SiH₂Cl₂* → SiH₂Cl* + Cl* on NiSi₂(111), Si-terminated, 1.7 PF₃ nm⁻² precoverage, A = 1.15 nm² by RPBE//rev-vdW-DF2 (remark: not checked against measurements; an adsorbed state may be short-lived) => reaction energy relative to isolated adsorbed species, without coadsorbate interactions -1.00 eV
sinoite (Si₂N₂O), Ge_{Si} defect, total spin moment of 1 μB in the -1 charge state and 0 μB in the -2 charge state by HSE (remark: one charge is never the lowest (negative U); it has rearranged away from the named sites; the same atoms are lower as another defect; such energies were too low in their lab check) => vertical photoionization energy for electron emission from charge state -2 3.92 eV, photon energy of vertical emission on hole capture at charge -2, if radiative 2.68 eV
NO/porous graphene (one molecule, free-standing sheet, one C6 ring removed, 6 rim atoms with one H each) by transition-state theory on RPBE-D3(0) on r2SCAN+rVV10 geometries (remark: not checked against measurements; a lower site may be missing; rough, by a factor of ten or more; no tunnelling) => common logarithm of the passage rate in s⁻¹ through one opening from gas at 1 bar and 25 °C -16.1, common logarithm of the passage rate in s⁻¹ through one opening from gas at 1 bar and 400 °C -4.5
vacant Ga site near the interface of pseudomorphic Al₀.₅Ga₀.₅N on GaN(0001), 3.5 Å inside Al₀.₅Ga₀.₅N, measured from interface 2 with the N-polar (0001̄) face of GaN, bonded to 4 N by HISS (remark: one site in one model; one charge is only metastable; the defect moves or rebonds away from this site; a broken-symmetry spin state; the same calculation in HSE06 missed its lab check) => Fermi level position above the GaN VBM where the stable charge state changes between +2 and +1 -0.07 eV
amorphous ternary oxide containing gallium and zinc in a mole ratio of 1 to 2, O atom (neighbours Ga at 1.81 Å (which has 4 O), Zn at 1.92 Å (4 O), Zn at 1.94 Å (4 O)), melt-quench model no. 1, without defects, 1 eV smearing, energy calibration from the experimental ZnO peak position by LAK with a full core hole on r2SCAN geometries (remark: not checked against measurements; a learned potential made the glass) => peak absorption cross section at the oxygen K edge (1st peak out of 4) 0.88 Mb, σ_peak (O K-edge, 2nd of 4 peaks) 0.86 Mb, O K-edge absorption cross section at the 3rd of 4 peaks 0.83 Mb, O K-edge XAS intensity at the top of peak 4 of 4 (as a cross section) 0.60 Mb
gaseous AsCl2(NCO), name: dichloro(isocyanato)arsine by binary-encounter-Bethe (BEB) theory on Hartree-Fock orbitals with an ωB97M-V threshold (remark: this method missed its lab check) => peak electron-impact total ionization cross section (TICS) 12.8 Å²
isolated slab with 6 metal-atom layers built from bulk P21/c ZrO₂ in the (001) orientation, p(2×1), clean surfaces, 2 Sc on Zr sites plus 1 O vacancy per 54 Å², dopants one cation layer below the surface by r2SCAN+rVV10 (remark: not checked against measurements; includes a move of the O vacancy to the surface) => mean change on doping in the bond vectors of cation layer 1, counted from the face near the dopants 0.41 Å, mean change on doping in the bond vectors of cation layer 2, counted from the face near the dopants 0.25 Å, mean change on doping in the bond vectors of cation layer 3, counted from the face near the dopants 0.07 Å, mean change on doping in the bond vectors of cation layer 4, counted from the face near the dopants 0.03 Å, mean change on doping in the bond vectors of cation layer 5, counted from the face near the dopants 0.02 Å, mean change on doping in the bond vectors of cation layer 6, counted from the face near the dopants 0.02 Å
t-Hf₀.₅Zr₀.₅O₂ (101) slab in vacuum (P42/nmc, 6 cation layers), indexed on a 3.6 × 3.6 × 5.2 Å cell, Hf and Zr in alternate planes, with 2 H2O taken up on each face, doped with 1 Ge for Hf per 45 Å² cell, dopants in the middle layers by r2SCAN+rVV10 (remark: not checked against measurements) => solution energy (rutile GeO₂ consumed, monoclinic HfO₂ formed) 0.244 eV per Ge
4H-SiC, Fᵢ-Ti_{Si}, 4H polytype, charge +1, nearly C3v symmetry, atom: the defect's F, with 1 C and 1 Ti as neighbours by r²SCAN => C–F–Ti bond angle 177 °
W deposition on an W(110) substrate by thermal ALD with sequential exposures to WOF₄ and then HCOOH, doses: 10 Pa for 2 s then 100 Pa for 10 s, with 5 s purges by a mean-field microkinetic model on optB88-vdW//rev-vdW-DF2 (worse than guessing on published processes) (remark: this model missed its lab check; saturation is unsure, as dense layers rebuild the surface; no growth of W, with solid C favoured; that may be false, as this functional puts deposition too far uphill) => net W GPC at 100 °C 0.00 atoms/nm²
molybdenite (MoS₂) [P6₃/mmc, #194], Gd_{Mo} defect by DD-RSH-CAM + a hydrogenic model with r2SCAN's band mass (remark: not converged with the cell's size; this method missed its lab check; 4f levels left out) => acceptor ionization energy (0/−1) 0.09 eV, transition level ε(0/−1) measured down from the CBM 1.29 eV
ZrSiO₄ [I4₁/amd, #141], Hfᵢ defect, at the energy minimum of the migration path by GGA-PBEsol (remark: not checked against measurements) => relaxation volume in charge state +4 with the Fermi level at the valence band maximum 17.3 Å^3, charge-state +4 relaxation volume, Fermi level pinned to the conduction band edge 33.9 Å^3
O-vacancy–2H complex near the interface of a HfO₂ overlayer on GaN(0001), 0.8 Å deep in a-HfO₂ on Ga-face GaN (0001), interface 1 by TASK (remark: one site in one model; includes a wider rearrangement of the stack; the same calculation in HSE06 missed its lab check) => Fermi level position above the GaN VBM where the stable charge state changes between +2 and 0 2.03 eV
amorphous indium gallium zinc oxide with an atomic ratio of In:Ga:Zn = 2:1:1, O atom (neighbours Ga at 1.84 Å (which has 4 O), Ga at 1.90 Å (4 O), In at 2.14 Å (5 O); 2.1 Å from the defect) at an O vacancy (charge +2; the missing O was bonded to 1 In, 2 Ga and 1 Zn; nearest metals In at 1.9 Å, Ga at 2.2 Å, Zn at 2.2 Å, Ga at 2.3 Å and Zn at 2.9 Å) by LAK on r2SCAN geometries (remark: such values missed their lab check; a learned potential made the glass) => ¹⁷O QCC (C_Q) 3.48 MHz, asymmetry parameter of the nuclear quadrupole interaction 0.54
GaP [F4̄3m, #216], C_P substitutional defect at a 30° Shockley partial with Ga core, Burgers vector 1/6⟨112⟩, line along ⟨110⟩, glide plane (111), core structure: glide set, with its core atoms paired along the line, one defect per 15.4 Å of line by r²SCAN => nearest-neighbour distance of C in the bulk, charge state -1 2.03 Å, Lowdin charge of C, bulk defect in charge state -1 -0.76 e
transition state of the gas-phase addition MoO2(acac)2 + N2H4 → MoO(NH2NH)(acac)2(OH), singlet path; acac: acetylacetonate by ωB97X-D3(BJ) => breaking hydrogen–nitrogen bond distance 1.31 Å, H–N Mayer BO (bond being broken) 0.40, Mo-N distance (forming bond) 2.21 Å, Mayer's bond order for the nascent molybdenum-nitrogen bond 0.86, H-O distance (forming bond) 1.17 Å, Mayer's bond order for the nascent hydrogen-oxygen bond 0.54
ligand-exchange pathway from Ga(C₂H₅)₃ + GeH₄ to GaH(C₂H₅)₂ + GeH₃CH₂CH₃ in the gas phase by ωB97X-D3(BJ) => ΔS_r(T = 298 K, P = 1 bar) 31.9 J/(mol K), change in zero-point energy on reaction 2.3 kJ/mol
monoclinic Ga₂O₃, Sn_{Ga}-Fe_{Ga}, most stable configuration of each charge state by HSE (remark: the supercell may bias an open shell's anisotropy; not checked against measurements) => dE_f/dε for biaxial strain in the (001) plane, tension positive, q = 0 -188 meV/%, dE_f/dε (uniaxial stress ∥ [100], tensile ε > 0, q = 0) -32 meV/%
bare α-Al2O3(0001), reaction Al(OiPr)2* + iPrOH(g) → Al(OiPr)3* + H* (on O) at a top Al atom (originally bonded to 3 O), 1.37 nm² cell by rev-vdW-DF2//r2SCAN+rVV10 (remark: not checked against measurements) => reaction energy of ligand uptake -3.20 eV
β-PbF₂ (111) surface, reaction Pb* + 2 F* + 2 SiI4(g) → Pb vacancy + PbI2(g) + 2 SiFI3(g) at a top Pb atom (originally bonded to 7 F), cell area 1.35 nm² by ωB97M-V//r2SCAN+rVV10 (remark: r2SCAN+rVV10 missed its lab check on which materials etch; may include a rearrangement of the surface; the vacancy's form may be peculiar to r2SCAN+rVV10) => energy change of the overall reaction per etched atom 0.39 eV
bare Co(0001) surface, ordered monolayer of the alcohol C10H5F17O (R-OH → RO* + ½ H2, R = 1H,1H,2H,2H-perfluorodecyl), coverage 2.72 molecules nm⁻², 1 per surface cell by BEEF-vdW on rev-vdW-DF2 geometries (remark: this kind of calculation missed its lab check; such changes were mostly too negative) => ΔΦ -0.62 eV
amorphous ternary oxide containing indium and gallium in a mole ratio of 1 to 1, In atom (bonded to 5 O and 1 H; to 6 O without the defect; 2.02 Å from the defect) at an O vacancy with one H 3.2 Å away (charge -1; as H on metal; the missing O was bonded to 3 In and 1 Ga; the metals nearest to the vacant site are Ga at 1.7 Å, In at 1.8 Å, In at 2.5 Å, Ga at 3.6 Å and Ga at 3.7 Å) by r²SCAN (remark: not checked against measurements; a learned potential made the glass; metals trap two of the electrons, and in HSE06 such forms are almost never as stable as charge +1; without the cell's charged background, about 0.2 eV higher per unit of positive charge; with the core hole its sign may differ) => initial-state ΔBE(In 1s) vs. the In mean in the defect-free film -0.19 eV, defect-induced initial-state shift in the In 1s binding energy of the same atom 0.24 eV
alpha-quartz GeO2 [P3121], La migration by the interstitial mechanism, path: the lowest for long-range travel along one line, charge +3 by GGA-PBEsol (remark: a rival form or path lies close; depends on the cell's size; not checked against measurements) => volume of migration, defined as +∂E_m/∂p -2.8 Å^3, slope of migration energy vs. tensile biaxial strain in the (001) plane -8 meV/%, minimum strain derivative of the migration barrier over orientations, uniaxial stress along [100] (tensile strain positive) -97 meV/%, max. dE_m/dε over orientations (uniaxial stress ∥ [100], tensile ε > 0) 45 meV/%
excess W atom dissolved in OSG (SiCOH) with 1 methyl : 3 Si, Fermi level in the centre of the gap by PBEsol on r2SCAN geometries (remark: not checked against measurements; the glass is a bond-switching model; a higher charge may be more stable; no lower charge was tried) => thermodynamically stable charge state 0.00 e